First-principles data

bare bixbyite-type Y2O3(111), ligand transfer O* + CF4 → O-CF3* + F*, which hands F to a top Y atom (originally bonded to 5 O), 1.94 nm² cell by rev-vdW-DF2//r2SCAN+rVV10 (remark: not checked against measurements) => adsorption energy of the unreacted molecule (negative = exothermic) -0.28 eV
Ge(110) surface with its remaining dangling bonds terminated by H, reaction AlCl3(g) → AlCl2* + Cl* (dissociative adsorption) at two bonded surface atoms (bare Ge and bare Ge), 1.36 nm² cell by RPBE//r2SCAN+rVV10 (remark: not checked against measurements) => precursor-state adsorption energy before reaction (negative = bound) -0.53 eV, E(product) − E(separated reactants) -0.29 eV
non-crystalline AlF3, ligand transfer F* + B(CH3)3 → CH3* + BF(CH3)2, which hands CH3 to a top Al atom (originally bonded to 5 F), 1.39 nm² cell by RPBE//r2SCAN+rVV10 (remark: not checked against measurements; one site of one small amorphous model) => adsorption energy of the unreacted molecule (negative = exothermic) 0.27 eV, E_rxn, isolated reactants to isolated products 0.24 eV, reaction energy with products still adsorbed, relative to the separated reactants 0.39 eV, energy change on desorption of the gaseous product -0.16 eV
(101) face of α-cristobalite (SiO2) bearing 4.9 single silanols (≡Si–OH) per square nanometre, reaction O-Ge(OMe)3* + H2O → O-Ge(OH)(OMe)2* + MeOH (co-reactant's ligand exchange; following O-H* + Ge(OMe)4 → O-Ge(OMe)3* + MeOH; the grafted Ge is bonded to one O of the surface), 1.63 nm² cell by rev-vdW-DF2//r2SCAN+rVV10 (remark: not checked against measurements) => energy of adsorption of the unreacted species (exothermic taken as negative) -0.72 eV, E(separated products) − E(separated reactants) 0.16 eV, final-state energy with the by-product desorbed, referenced to the isolated reactants (best site found) 0.06 eV, relative energy of the adsorbed product state before desorption (separated reactants = 0) -0.59 eV, energy required to desorb the gaseous product 0.75 eV
clean InP(110) surface, etch step *InCl + HCl(g) → *InCl-Cl + H (on 1 P), where Cl is shared with In (HCl splitting its H-Cl bond; once the site has reacted with 1 HCl), 1.47 nm² cell by rev-vdW-DF2//r2SCAN+rVV10 (remark: not checked against measurements) => adsorption energy of the unreacted molecule (negative = exothermic) -0.71 eV
hydroxylated α-Al2O3(0001), with 15.3 bridging OH per nm², reaction O-H* + Al(OMe)3 → O-Al(OMe)2* + MeOH (first ligand exchange), 1.37 nm² cell by rev-vdW-DF2//r2SCAN+rVV10 (remark: not checked against measurements) => energy of adsorption of the unreacted species (exothermic taken as negative) -2.49 eV, E(separated products) − E(separated reactants) -1.37 eV, final-state energy with the by-product desorbed, referenced to the isolated reactants (best site found) -1.85 eV, relative energy of the adsorbed product state before desorption (separated reactants = 0) -2.43 eV, energy required to desorb the gaseous product 1.06 eV
hydroxylated monoclinic HfO2(-111) surface with terminal and bridging OH densities of 2.3 and 2.3 nm⁻², respectively, reaction Cr(CO)6 → Cr(CO)5* + CO (neutral ligand's displacement), 1.31 nm² cell by HSE06-D3(BJ)//r2SCAN+rVV10 (remark: not checked against measurements; a more strongly bound state lies off this path) => precursor-state adsorption energy before reaction (negative = bound) -0.94 eV
LaF3(0001), ligand transfer F* + Al(CH3)3 → CH3* + AlF(CH3)2, which hands CH3 to a top La atom (originally bonded to 9 F; already with 1 CH3 in place of as many F), 1.33 nm² cell by r2SCAN+rVV10 (remark: not checked against measurements) => adsorption energy of the unreacted molecule (negative = exothermic) -1.54 eV, reaction energy with products still adsorbed, relative to the separated reactants -0.26 eV